First-principles data

Calculations on Pd8CuAu [Cmmm, #65] with DFT-LDA (remark: doubtful: it includes the strain energy of another functional's geometry) yield an energy of mixing from Pd4Cu and Pd4Au in the I4/mmm structure of -1.204 meV/atom.